Relaxed structures from a DFT study of interstitial H near the interface of orthorhombic Hf0.5Zr0.5O2(100) on amorphous Al2O3

They can include metastable forms and reference structures, such as a clean host or a free molecule. Learned potentials proposed many of the starting structures, and made any amorphous part.

A periodic cell (Al108HHf50O362Zr50, charge -1), relaxed in HSE06:
571
Lattice="11.3553 11.343 0 -11.2586 11.343 0 0 0 24.4208" pbc="T T T"
O -4.155 15.292 0.009
O -7.702 8.163 0.115
O 3.605 8.182 0.124
O -3.762 8.652 0.102
O 7.513 8.699 0.125
O -6.838 10.774 0.093
O 4.469 10.793 0.1
O -5.071 12.945 0.075
O 6.25 12.939 0.098
O 7.157 15.3 0.053
O 1.383 3.388 0.167
O -2.679 6.094 0.171
O 1.395 14.735 0.162
O -6.559 15.846 0.235
O 4.745 15.832 0.23
O -2.653 17.454 0.164
O -1.234 10.062 0.394
O 10.069 10.071 0.387
O -0.173 6.454 0.521
O -9.504 10.978 0.509
O 1.799 10.988 0.528
O 9.033 13.527 0.499
O -0.138 17.796 0.515
O -2.219 13.543 0.557
Zr -4.901 11.117 0.933
Zr 6.411 11.104 0.94
Zr -2.439 4.241 1.149
Zr 4.139 6.392 1.062
Zr -9.349 12.974 1.124
Zr 1.949 12.988 1.124
Zr -2.403 15.587 1.138
Zr 4.187 17.718 1.05
Zr -0.206 8.309 1.232
Zr -0.161 19.645 1.22
Hf 1.075 5.061 1.42
Hf 1.111 16.408 1.416
Hf -3.753 7.202 1.505
Hf -8.061 9.725 1.458
Hf 3.24 9.739 1.465
Hf -5.722 14.389 1.458
Hf 5.584 14.383 1.464
Hf -3.716 18.555 1.506
Hf -1.386 11.952 1.553
Hf 9.918 11.957 1.55
O -7.484 13.173 1.797
O 3.816 13.177 1.799
O -3.159 10.958 1.957
O 8.152 10.966 1.965
O -0.66 4.051 2.081
O 1.534 8.61 2.079
O -0.627 15.419 2.093
O 1.581 19.952 2.068
O -5.383 6.18 2.236
O 5.919 6.184 2.246
O -1.859 7.918 2.422
O -1.813 19.27 2.416
O 0.417 1.144 2.485
O 2.794 5.647 2.527
O -6.22 10.219 2.46
O 5.084 10.217 2.463
O 0.462 12.487 2.488
O 2.839 16.989 2.518
O -3.958 14.762 2.55
O 7.352 14.755 2.562
O -7.453 8.005 2.734
O 3.852 8.006 2.74
O -5.208 12.569 2.7
O 6.096 12.565 2.708
O 1.624 3.406 2.791
O -2.942 5.665 2.8
O 1.665 14.749 2.782
O -2.902 17.018 2.798
O -0.753 10.284 2.88
O -0.708 21.641 2.877
O 0.381 6.417 3.099
O -4.208 8.546 3.097
O 7.098 8.553 3.103
O 2.648 10.95 3.123
O -8.659 10.953 3.109
O 0.428 17.769 3.094
O -1.859 13.108 3.228
O 9.448 13.122 3.211
O -6.379 15.294 3.213
O 4.928 15.298 3.213
Zr -2.517 9.654 3.704
Zr 8.794 9.654 3.705
Zr -6.912 11.98 3.719
Zr 4.393 11.979 3.725
Zr -0.158 2.892 3.779
Zr 2.111 7.431 3.791
Zr -0.118 14.237 3.775
Zr 2.159 18.776 3.784
Zr -4.718 5.129 3.862
Zr -4.67 16.474 3.864
Hf 3.075 4.087 4.116
Hf -1.422 6.369 4.077
Hf -5.978 8.652 4.085
Hf 5.328 8.653 4.089
Hf -10.502 10.898 4.1
Hf 0.802 10.899 4.104
Hf -3.698 13.186 4.074
Hf 7.61 13.186 4.074
Hf 3.118 15.43 4.109
Hf -1.376 17.71 4.07
O -3.572 11.119 4.63
O 7.74 11.121 4.632
O -8.062 13.368 4.629
O 3.242 13.372 4.626
O -1.281 4.342 4.671
O -5.845 6.622 4.705
O 5.46 6.622 4.712
O 0.962 8.866 4.66
O -1.24 15.686 4.673
O 1.013 20.211 4.653
O 0.161 1.285 5.124
O 2.422 5.83 5.128
O -2.082 8.105 5.088
O -6.608 10.395 5.112
O 4.7 10.394 5.115
O 0.207 12.631 5.123
O 2.471 17.174 5.118
O -2.032 19.447 5.084
O -4.313 14.879 5.181
O 6.997 14.879 5.183
O 1.328 3.548 5.416
O -3.199 5.831 5.382
O -7.739 8.126 5.383
O 3.567 8.126 5.386
O -5.44 12.642 5.377
O 5.868 12.641 5.376
O 1.372 14.895 5.406
O -3.155 17.175 5.382
O -0.915 10.372 5.45
O -0.864 21.714 5.451
O -0.167 6.579 5.811
O -4.668 8.866 5.796
O 6.64 8.866 5.797
O -9.2 11.098 5.828
O 2.105 11.099 5.829
O -2.41 13.379 5.828
O 8.905 13.378 5.825
O -6.898 15.648 5.84
O 4.408 15.649 5.833
O -0.118 17.924 5.804
Zr -2.549 4.085 6.414
Zr 4.237 6.367 6.412
Zr -0.291 8.634 6.408
Zr -4.79 10.902 6.391
Zr 6.521 10.902 6.391
Zr -9.297 13.13 6.408
Zr 2.007 13.134 6.403
Zr -2.505 15.429 6.414
Zr 4.285 17.71 6.405
Zr -0.242 19.974 6.406
Hf 0.972 5.148 6.729
Hf -3.535 7.425 6.713
Hf -8.041 9.7 6.743
Hf 3.265 9.703 6.742
Hf -1.276 11.963 6.725
Hf 10.036 11.961 6.729
Hf -5.758 14.219 6.749
Hf 5.551 14.222 6.743
Hf 1.017 16.491 6.721
Hf -3.486 18.768 6.714
O -0.718 3.997 7.309
O -5.22 6.271 7.255
O 6.086 6.274 7.262
O 1.539 8.604 7.309
O -2.99 10.834 7.318
O 8.322 10.835 7.318
O -7.47 13.071 7.307
O 3.839 13.074 7.299
O -0.672 15.34 7.302
O 1.588 19.946 7.304
O 0.466 1.119 7.731
O 2.74 5.675 7.712
O 0.51 12.461 7.722
O 2.786 17.017 7.699
O -1.774 7.957 7.763
O -6.25 10.212 7.792
O 5.059 10.212 7.788
O -3.991 14.764 7.762
O 7.321 14.762 7.759
O -1.724 19.302 7.761
O -2.848 5.679 7.989
O -7.401 7.962 8.002
O 3.906 7.964 8.004
O -0.66 10.209 8.04
O -5.113 12.503 8.048
O 6.201 12.504 8.04
O 1.666 14.739 8.05
O -2.802 17.023 7.989
O -0.607 21.553 8.046
O 1.62 3.399 8.065
O -4.126 8.527 8.448
O 7.182 8.529 8.447
O 0.441 17.648 8.447
O 0.395 6.305 8.452
O -8.605 10.819 8.499
O 2.703 10.823 8.492
O -1.845 13.122 8.478
O 9.468 13.124 8.483
O -6.346 15.334 8.492
O 4.964 15.337 8.483
Zr -4.667 5.163 9.013
Zr 2.137 7.387 9.013
Zr 4.451 11.927 9.046
Zr -0.14 14.209 9.046
Zr -4.618 16.505 9.017
Zr 2.183 18.729 9.008
Zr -0.183 2.865 9.054
Zr -2.454 9.716 9.088
Zr 8.857 9.715 9.09
Zr -6.859 11.924 9.056
Hf -10.468 10.813 9.309
Hf 0.838 10.815 9.295
Hf 3.116 4.005 9.378
Hf -1.408 6.395 9.355
Hf -5.908 8.581 9.407
Hf 5.402 8.579 9.404
Hf -3.639 13.195 9.428
Hf 7.671 13.198 9.422
Hf 3.163 15.347 9.361
Hf -1.36 17.734 9.358
O -5.909 6.543 9.827
O 5.393 6.54 9.83
O 0.958 8.813 9.929
O -8.04 13.315 9.948
O 3.268 13.315 9.936
O 1.006 20.153 9.932
O -1.213 4.372 9.998
O -3.574 11.176 9.984
O 7.744 11.181 9.979
O -1.174 15.713 9.988
O 2.469 5.738 10.248
O 2.521 17.078 10.227
O 0.222 1.198 10.302
O 0.272 12.54 10.281
O 7.096 14.939 10.347
O -1.986 8.12 10.42
O -4.221 14.937 10.353
O -1.939 19.464 10.419
O -3.22 5.891 10.545
O -6.546 10.336 10.506
O 4.763 10.338 10.495
O -3.178 17.234 10.546
O -0.98 10.434 10.634
O 10.335 10.435 10.645
O 1.331 3.485 10.731
O -7.762 8.066 10.659
O 3.546 8.066 10.662
O -5.502 12.692 10.739
O 5.81 12.693 10.717
O 1.375 14.824 10.71
O -4.503 8.905 11
O 6.808 8.91 10.994
O -2.351 13.369 11.15
O -0.164 6.616 11.18
O -9.177 10.931 11.199
O 2.129 10.932 11.183
O 8.967 13.376 11.165
O -6.874 15.586 11.243
O 4.43 15.588 11.22
O -0.127 17.954 11.182
Zr -9.365 12.905 11.54
Zr 1.938 12.905 11.524
Zr 4.121 6.286 11.642
Zr 4.162 17.628 11.633
Zr -2.658 4.168 11.654
Zr -0.229 8.76 11.656
Zr -4.787 10.863 11.718
Zr 6.528 10.868 11.704
Zr -2.625 15.506 11.659
Zr -0.181 20.096 11.666
Hf 0.825 5.065 11.896
Hf 0.861 16.389 11.89
Hf -3.414 7.426 11.963
Hf -3.365 18.772 11.965
Hf -7.909 9.533 12.126
Hf 3.401 9.548 12.111
Hf -1.258 11.952 12.177
Hf 10.075 11.961 12.183
Hf -5.906 14.084 12.249
Hf 5.397 14.09 12.221
O -5.387 6.851 12.332
O 5.918 6.863 12.333
O -0.8 15.448 12.632
O -0.831 4.14 12.662
O 2.375 5.94 12.742
O -2.862 10.671 12.711
O 8.459 10.694 12.71
O 3.485 13.326 12.745
O 2.401 17.304 12.701
O 1.518 8.545 12.795
O -7.829 13.336 12.769
O 1.564 19.885 12.798
O 0.403 1.656 12.933
O 0.441 12.961 12.909
O -4.13 14.727 12.988
O 7.175 14.736 12.959
O -2.971 5.718 13.092
O -1.607 8.088 13.141
O -0.184 10.354 13.116
O -2.93 17.064 13.094
O -1.565 19.43 13.145
O -0.126 21.705 13.126
O -6.093 9.797 13.169
O 5.204 9.831 13.155
O -5.139 12.26 13.239
O 6.179 12.272 13.212
O -7.475 7.716 13.419
O 3.831 7.727 13.421
O -3.902 8.264 13.832
O 7.389 8.293 13.813
O 1.447 15.218 13.847
O -1.856 1.992 13.913
O 1.393 3.886 13.925
Al -5.665 7.808 13.884
Al 5.636 7.818 13.89
O -8.425 10.438 13.913
O 2.87 10.464 13.891
O -1.843 13.284 13.869
Al -0.285 14.291 13.911
Al -0.316 3.001 13.953
Al 2.141 7.173 14.061
Al -2.62 9.515 14.093
Al 8.691 9.519 14.085
O 4.498 15.147 14.117
Al 2.18 18.48 14.071
Al 2.914 2.912 14.204
Al 1.207 9.928 14.2
Al 2.963 14.265 14.165
O -6.81 15.134 14.162
Al 1.26 21.247 14.21
Al -3.301 14.092 14.404
Al 7.987 14.086 14.361
O 0.353 6.388 14.497
O 0.358 17.69 14.516
Al -3.598 5.766 14.741
Al -3.565 17.107 14.741
O -5.349 6.096 14.781
O 5.946 6.109 14.773
Al -1.09 7.375 14.754
Al 6.459 11.695 14.843
Al -1.076 18.693 14.774
Al -4.842 11.705 14.877
Al -7.083 9.944 15.021
Al 4.202 9.993 15.008
Al 4.538 5.16 15.244
Al 4.548 16.529 15.184
O 1.616 8.443 15.293
O -3.509 10.573 15.279
O 7.798 10.582 15.262
O 2.862 17.178 15.289
O 1.642 19.76 15.293
O -3.192 4.161 15.406
Al 1.013 4.975 15.428
O 2.818 5.808 15.374
O -1.248 9.075 15.411
O -3.146 15.521 15.434
Al 1.003 16.235 15.415
O -1.218 20.407 15.41
O -6.01 8.534 15.484
O 5.264 8.585 15.466
O -4.246 13.188 15.542
O 7.064 13.175 15.495
O -8.903 13.432 15.55
O 2.423 13.457 15.528
O -0.434 15.088 15.502
O -0.473 3.895 15.598
O 0.786 11.001 15.641
O -2.356 6.616 15.733
O -10.515 10.961 15.661
O -2.381 17.991 15.746
O -6.233 11.316 15.82
O 5.068 11.355 15.805
O -8.059 9.909 16.541
O 3.231 9.975 16.53
Al -9.585 12.239 16.515
Al 1.717 12.284 16.503
Al -1.919 4.016 16.649
Al -0.275 9.994 16.599
Al -0.237 21.296 16.605
Al -1.85 15.473 16.716
O 4.546 16.248 16.939
O 4.582 4.904 16.989
Al -5.157 8.16 16.99
Al 6.087 8.248 16.986
Al 2.228 8.654 16.961
Al -3.077 10.331 16.977
Al 8.23 10.352 16.959
Al 2.256 19.956 16.961
O 1.236 5.227 17.24
Al -3.922 13.369 17.248
Al 7.399 13.355 17.188
H -0.764 16.521 17.161
O 1.381 16.465 17.199
O -2.204 2.35 17.255
O -3.421 8.65 17.33
O 7.827 8.709 17.342
O -2.182 13.766 17.298
O -4.627 6.479 17.418
O 6.55 6.612 17.428
O 9.836 10.93 17.447
O -1.474 10.951 17.446
Al 3.025 5.652 17.496
Al -6.963 10.985 17.503
Al 4.33 11.048 17.498
Al 3.035 16.982 17.517
Al -2.73 6.891 17.678
O 0.533 12.773 17.745
Al -2.837 18.278 17.726
O 0.495 1.399 17.758
O 3.097 7.389 17.782
O 0.719 9.172 17.813
O -3.92 11.66 17.796
O 7.37 11.673 17.768
O 3.151 18.71 17.783
O 0.73 20.438 17.81
O -5.947 9.407 17.929
O 5.301 9.477 17.939
O -8.467 11.958 17.861
O 2.83 12.017 17.862
O 6.517 14.579 17.901
Al -5.045 16.23 17.925
Al 6.031 16.219 17.904
O -2.332 5.084 17.988
Al -1.136 12.621 18.143
O -4.884 14.478 18.071
O -2.88 16.413 18.054
Al -1.171 1.231 18.175
O -0.953 7.133 18.26
O -1.073 18.445 18.32
Al 0.16 17.084 18.422
Al 0.261 5.846 18.599
O -6.202 11.619 19.006
O 5.105 11.699 18.998
Al -9.605 12.411 19.188
Al 1.674 12.447 19.185
O 3.107 5.35 19.322
Al 0.046 8.336 19.312
O 3.205 16.683 19.334
Al 0.036 19.574 19.303
O 1.195 18.224 19.399
O 1.217 7.006 19.509
Al -4.384 11.418 19.498
Al 6.921 11.462 19.474
Al -6.337 9.189 19.605
Al 4.955 9.242 19.619
O -3.322 6.815 19.724
O -0.569 16.015 19.667
O -5.371 16.323 19.677
O 5.942 16.292 19.667
O -1.132 2.078 19.766
O 1.664 2.823 19.767
O -0.451 4.713 19.753
Al 3.042 7.254 19.769
O -8.115 9.169 19.819
O 3.182 9.229 19.832
O -1.117 13.361 19.784
O 1.662 14.202 19.774
O -3.376 18.255 19.771
Al 3.052 18.552 19.753
Al -2.263 5.133 19.949
O -6.333 7.463 19.884
O 4.929 7.514 19.908
Al -2.351 16.476 19.939
O -10.78 11.165 19.991
O 0.521 11.184 19.988
O -1.475 8.894 20.134
O 8.771 11.492 20.085
Al 3.039 3.877 20.247
O -2.58 11.445 20.155
O -1.438 20.24 20.159
O -3.176 3.69 20.321
O -6.842 14.162 20.31
O 4.474 14.199 20.346
Al 3.059 15.223 20.266
Al 0.063 3.177 20.404
Al -5 6.468 20.351
Al 6.242 6.5 20.375
O -4.944 9.986 20.372
O 6.365 10.037 20.363
Al -6.809 12.409 20.45
O -4.518 12.93 20.425
O 6.834 12.986 20.378
Al 0.031 14.537 20.387
Al -5.018 14.703 20.369
O -3.163 14.98 20.361
O -8.493 11.852 20.512
O 2.797 11.906 20.515
Al 4.479 12.445 20.453
Al 6.318 14.733 20.472
Al 8.628 13.299 20.648
Al -9.274 10.202 20.732
Al -1.081 10.589 20.671
Al 10.229 10.583 20.656
Al -2.715 13.254 20.681
Al 2.03 10.257 20.753
O 0.877 20.206 20.94
O 0.814 8.943 20.985
Al -2.4 7.693 21.145
Al -2.401 19.054 21.144
O -1.997 17.336 21.547
O -1.979 5.986 21.559
O 3.015 7.184 21.829
O 3.052 18.495 21.807
O 2.494 4.291 21.944
O -3.568 8.705 22.039
O -6.282 11.624 21.985
O 5.032 11.66 21.977
O 2.508 15.627 21.952
O 0.189 2.751 22.119
O -4.881 6.254 22.087
O 7.719 8.747 22.061
Al -5.012 10.28 22.117
Al 6.307 10.31 22.115
O 0.185 14.105 22.108
O -4.887 17.638 22.109
O -5.113 14.906 22.234
O 6.27 14.874 22.287
Al 0.266 8.108 22.417
O -8.546 10.065 22.41
O 2.764 10.109 22.424
O -1.022 10.545 22.425
O 10.3 10.545 22.412
O 8.768 13.404 22.417
O 0.476 17.685 22.444
Al 0.284 19.447 22.398
O 0.462 6.349 22.456
O -2.59 13.385 22.456
O -6.023 8.872 22.579
O 5.275 8.917 22.583
Al 2.121 5.899 22.656
Al 2.137 17.235 22.654
Al -7.729 8.526 22.801
Al 3.572 8.565 22.816
Al 1.767 2.971 22.912
O -1.446 7.973 22.901
Al 1.764 14.308 22.904
O -1.425 19.318 22.902
Al -4.713 7.773 23.119
Al 6.569 7.809 23.138
Al -7.654 11.459 23.102
Al 3.668 11.494 23.111
Al -1.25 5.994 23.293
Al -4.096 13.867 23.3
Al -1.242 17.338 23.271
Al -1.137 2.464 23.428
Al -2.469 9.567 23.411
Al 8.83 9.583 23.415
O -3.911 10.841 23.414
O 7.412 10.882 23.406
O -8.556 12.929 23.386
O 2.733 12.945 23.387
Al -1.124 13.806 23.443
Al 7.317 13.842 23.387
Al -5.228 16.342 23.397
Al 6.102 16.327 23.413
O -1.272 4.22 23.784
O 0.806 8.928 23.844
Al 0.232 10.666 23.825
O -1.255 15.571 23.773
O 0.837 20.264 23.826
Al 0.281 22.008 23.82
O -0.178 1.084 24.232
O -0.131 12.423 24.221
O -5.389 6.677 24.341
O 2.422 5.827 24.384
O 5.915 6.705 24.364
O 2.458 17.167 24.378
